Calculated properties

ScCuO3 in #57; LAK (remark: doubtful: it includes the strain energy of another functional's geometry); formation enthalpy: -2.27 eV atom⁻¹
Lu6Se5 in #12, -1.6% equibiaxial strain in (001); PET-OMat-S (machine-learned potential); mean atomic volume: 23.3 Å³ per atom
ordered Ag2In0.5Ga0.5 in #63, -1.5% equibiaxial strain in (100); r2SCAN; mean atomic volume: 17.8 Å³ per atom
Ca3BiClBr2 in #123; PBEsol; calculated bandgap: 1.51 eV
SiCl3 in R-3, +0.75% shear strain between [1-100] and [11-20]; DD-r2SCANH (remark: doubtful: the k-points may have missed a band edge, or a crossing of bands); calculated bandgap: 8.53 eV
ordered Sc0.25Ga0.5Al0.25N in #6; PBE0; calculated smallest valence-to-conduction band gap at the same k-point: 4.716 eV
La2Cu6Al in #164; MS-PBEl (remark: doubtful: it includes the strain energy of another functional's geometry); formation enthalpy: -0.17 eV atom⁻¹
H4FeNBr3 in #173; PBEsol+SOC; net magnetization: 0.44 μB per atom
Ti2TaC in #194, P = 10 GPa; AM05; density of states within about 0.2 eV of the Fermi energy: 0.885 states/eV per atom
WGe2 in #180; SCAN; density of states within about 0.2 eV of the Fermi energy: 0.175 states/eV per atom
C18H18Cl2N2O2 in #2; rVV10 (remark: doubtful); directionally averaged hole effective mass (harmonic mean): 3.470 m0
CdAs2S4 in #166; SCAN0; calculated bandgap: 2.16 eV
C30H18 in #15, P = 6 GPa; rVV10; calculated smallest valence-to-conduction band gap at the same k-point: 0.818 eV
Ru2BiO6 in #162; r2SCAN; calculated bandgap: 0.00 eV
Co2FeB2 in P4/mbm; LDA; density of states within about 0.2 eV of the Fermi energy: 0.893 states/eV per atom; spin polarization near EF: -14.53 %; largest atomic spin magnetic moment: 1.401 μ_B; magnetocrystalline anisotropy per atom (positive favours an easy axis over an easy plane): -0.004 meV atom⁻¹; uniaxial magnetocrystalline anisotropy constant Ku (positive for easy axis): -0.072 MJ/m³; orbital moment of the most magnetic element: 0.046 μ_B
ZrMnRh2 in #123; PET-OMat-S (machine-learned potential); mean atomic volume: 15.9 Å³ per atom
Hf5Pd3 in #123; PET-OMat-S (machine-learned potential); lowest zone-center optical phonon frequency (negative if imaginary): 41.43 1/cm
PbCdSe2 in #26; HSE06; mean atomic volume: 33.4 Å³ per atom
MnRu5Ga4 in P4/mmm; MACE-MPA-0 (machine-learned potential); single-crystal elastic constant C44: 102.0 GPa; Poisson's ratio νH in the Hill approximation: 0.294; isotropic aggregate VP: 5.812 km/s; transverse acoustic velocity vT in polycrystalline form: 3.138 km/s; Debye temperature derived from elastic moduli: 434.5 K
SrAg2Sn2 in #59; PBEsol (remark: doubtful); density of states within about 0.2 eV of the Fermi energy: 0.490 states/eV per atom
Au5ScS4 in P-1; r2SCAN; electron effective mass: 0.33 m0
C2H6Cd in #14; HSE06+D3; calculated smallest valence-to-conduction band gap at the same k-point: 5.054 eV
Pb3Sn2Se5 in I4/mmm; r2SCAN (remark: doubtful: the gap is so narrow that the bands may be crossed or inverted); calculated bandgap: 0.05 eV
petzite Ag3AuTe2; r2SCAN; electron effective mass: 0.27 m0